Calculated properties

Si: the Si(001) surface with 1 B, 4 P and 1 H added, structure 4c5c32
functional: r²SCAN
energy relative to the starting structure: -4.18 eV

AlN: AlN with 1 C and 3 O added, and 1 Al and 2 N removed, in charge state −1, structure be0036
functional: PBEsol
energy relative to the starting structure: -3.26 eV

HfO2: monoclinic HfO2 with 1 F and 2 H added, and 1 O removed, in charge state +1, structure 8072a8
functional: PBEsol
energy relative to the starting structure: -1.25 eV

SiO2: α-quartz with 1 C and 3 N added, and 2 O removed, structure e7e602
functional: PBEsol
energy relative to the starting structure: -3.72 eV

GaN: GaN with 4 H added, structure 2618df
functional: PBEsol
energy relative to the starting structure: -0.26 eV

GaAs: GaAs with 2 N and 1 O added, and 1 As removed, in charge state +1, structure 8518cd
functional: PBEsol
energy relative to the starting structure: 0.42 eV

WS2: monolayer WS2 with 3 W removed, structure 1c3a2a
functional: PBEsol
energy relative to the starting structure: -0.61 eV

In2O3: In2O3 with 1 N and 2 H added, in charge state −1, structure 50059e
functional: PBEsol
energy relative to the starting structure: -2.74 eV

CdTe: CdTe with 1 As and 3 Se added, and 3 Te removed, in charge state +1, structure e595dd
functional: PBEsol
energy relative to the starting structure: 0.17 eV

monoclinic-phase ZrO2 after insertion of 1 carbon and 2 silicon atoms and removal of 2 Zr (structure no. 010336)
functional: PBEsol
energy relative to the starting structure: -0.75 eV

MoSe2: monolayer MoSe2 with 3 H added and 2 Se removed, structure d9eab8
functional: PBEsol
energy relative to the starting structure: -3.24 eV

TiN: the TiN(001) surface with 2 Cl and 1 H added, and 1 Ti removed, structure bf5c81
functional: r²SCAN
energy relative to the starting structure: -1.33 eV

SiC: 4H-SiC with 1 Al and 3 C added, and 3 Si removed, structure ce632a
functional: PBEsol
energy relative to the starting structure: -10.14 eV

MoS2: monolayer MoS2 with 1 C and 1 H added, and 3 S removed, structure 32b55a
functional: PBEsol
energy relative to the starting structure: -0.42 eV

C: diamond with 4 H added, in charge state −1, structure dd8465
functional: r²SCAN
energy relative to the starting structure: -1.77 eV

Ru: the Ru(0001) surface with 1 N, 1 O, 1 Ru and 1 H added, structure 5f19ea
functional: PBEsol
energy relative to the starting structure: -0.13 eV